Simulation summary

Crystal  Symmetry  Case  Theory  Remark  Result
CoNiTe2O2  P4mm, tetragonal  biaxial ε∥ = +1.2%, (001) plane  PBEsol  -  volume 17.5 Å3/atom
LiInTe2  P-3m1, trigonal  -  PBEsol  -  wavenumber of the lowest-lying optical phonon at the Brillouin zone centre (negative if imaginary) 86.03 cm-1
Sr3SiO5  P-43m, cubic  -  PBEsol  -  Hill-averaged Poisson ratio 0.307; polycrystalline longitudinal elastic wave velocity vl 5.875 km/s; polycrystalline transverse sound velocity 3.103 km/s; θD from the mean sound velocity 413.0 K
FeMn2CoAl2  I4/mmm  -  PBEsol  -  bulk elastic modulus 182 GPa
SiSe2  Ibam, orthorhombic  external pressure of 6 GPa  HSE06+D3(BJ)  -  wavenumber of the lowest-lying optical phonon at the Brillouin zone centre (negative if imaginary) 99.66 cm-1
solid hydrogen peroxide (HO)  -  external pressure of 8 GPa  r2SCAN+D3(BJ)  without LO-TO splitting  highest-frequency Γ mode without LO–TO splitting 3231 cm-1
CuBiOTe  P4/nmm  +1.5% uniaxial strain along [100]  WC  -  DOS near EF (about ±0.2 eV) 0.117 states/eV per atom
Cs2OsO2Cl4  C2/m, monoclinic  -  r²SCAN  doubtful  hole eff. mass (directional harmonic avg.) 4.452 m_0